{"compound": "thermal ALD of TiSi₂ on Si/Ti-terminated C54-TiSi₂(131) (axes a < b < c) from TiI₄, then SiH₄", "system": "doses: 10 Pa for 2 s then 100 Pa for 10 s, with 5 s purges", "method": "a mean-field microkinetic model on rev-vdW-DF2 (worse than guessing on published processes)", "remark": "this model missed its lab check; some by-products' volatility is assumed; saturation is unsure, as dense layers rebuild the surface; rests on which adsorbates are assumed to crowd each other; by-products leave only because the model's crowding weakens their binding", "lowest temperature of the ALD window (scanned from 50 to 400 °C) [°C]": 325, "highest temperature of the ALD window (scanned from 50 to 400 °C) [°C]": 400}
{"compound": "two-step (AB) thermal ALD of Mo on single-crystal Mo(111), A = MoO₂Br₂, B = CH₃OH", "system": "doses: 10 Pa for 2 s then 100 Pa for 10 s, with 5 s purges", "method": "a mean-field microkinetic model on optB88-vdW//rev-vdW-DF2 (worse than guessing on published processes)", "remark": "this model missed its lab check; a real surface may go on oxidising", "lowest temperature of the ALD window (scanned from 50 to 400 °C) [°C]": 250, "highest temperature of the ALD window (scanned from 50 to 400 °C) [°C]": 400}
{"compound": "thermal (plasma-free) ALD of Ru on Ru(10-11), Ru(Me-amd)2(CO)₂ + O₃ chemistry", "system": "doses: 10 Pa for 2 s then 100 Pa for 10 s, with 5 s purges, Me-amd: N,N'-dimethylacetamidinate", "method": "a mean-field microkinetic model on rev-vdW-DF2 (worse than guessing on published processes)", "remark": "this model missed its lab check; the precursor already loosens a ligand as it lands; the model has no sink for the precursor's carbon, so any that stays limits growth; saturation is unsure, as dense layers rebuild the surface; rests on which adsorbates are assumed to crowd each other; the precursor may go on decomposing, so the real window may end far lower; the film may be impure", "lowest temperature of the ALD window (scanned from 50 to 400 °C) [°C]": 225}
{"compound": "two-step (AB) thermal ALD of Ir on single-crystal Ir(111), A = Ir(CH₂CHCH₂)(CO)₃, B = O₂", "system": "doses: 10 Pa for 2 s then 100 Pa for 10 s, with 5 s purges", "method": "a mean-field microkinetic model on r2SCAN+rVV10//rev-vdW-DF2 (worse than guessing on published processes)", "remark": "this model missed its lab check; the model has no sink for the precursor's carbon, so any that stays limits growth; near this end, growth that counts as self-limited may still rise with the dose", "lowest temperature of the ALD window (scanned from 50 to 400 °C) [°C]": 250}
{"compound": "thermal ALD of Ni on Ni(111) from NiCp(NO), then O3, then H2", "system": "doses: 10 Pa for 2 s then 100 Pa for 10 s then 100 Pa for 10 s, with 5 s purges", "method": "a mean-field microkinetic model on RPBE//rev-vdW-DF2 (worse than guessing on published processes)", "remark": "this model missed its lab check; the model has no sink for the precursor's carbon, so any that stays limits growth", "lowest temperature of the ALD window (scanned from 50 to 400 °C) [°C]": 225}
{"compound": "thermal Rh ALD recipe on Rh(211) with Rh(HFAC)(CO)₂ dosed first and HCOOH second", "system": "doses: 10 Pa for 2 s then 100 Pa for 10 s, with 5 s purges, hfac: hexafluoroacetylacetonate", "method": "a mean-field microkinetic model on optB88-vdW//rev-vdW-DF2 (worse than guessing on published processes)", "remark": "this model missed its lab check; every site acts as a step edge in the model; the precursor already loosens a ligand as it lands; the model has no sink for the precursor's carbon, so any that stays limits growth", "lowest temperature of the ALD window (scanned from 50 to 400 °C) [°C]": 275}
{"compound": "thermal ALD of MoSi₂ films on a (10-11)-oriented, Si-terminated hexagonal MoSi₂ substrate by successive exposures to MoF₅ and SiH₂I₂", "system": "doses: 10 Pa for 2 s then 100 Pa for 10 s, with 5 s purges", "method": "a mean-field microkinetic model on optB88-vdW//rev-vdW-DF2 (worse than guessing on published processes)", "remark": "this model missed its lab check; some by-products' volatility is assumed; saturation is unsure, as dense layers rebuild the surface; a dose's limit may be the assumed depth at some temperatures", "lowest temperature of the ALD window (scanned from 50 to 400 °C) [°C]": 350, "highest temperature of the ALD window (scanned from 50 to 400 °C) [°C]": 400}
{"compound": "Pt thermal ALD process Pt(CH₂CHCH₂)₂/CH₃CH₂I/H₂ on Pt(111)", "system": "doses: 10 Pa for 2 s then 100 Pa for 10 s then 100 Pa for 10 s, with 5 s purges", "method": "a mean-field microkinetic model on RPBE//rev-vdW-DF2 (worse than guessing on published processes)", "remark": "this model missed its lab check; the precursor already loosens a ligand as it lands; the model has no sink for the precursor's carbon, so any that stays limits growth", "lowest temperature of the ALD window (scanned from 50 to 400 °C) [°C]": 50}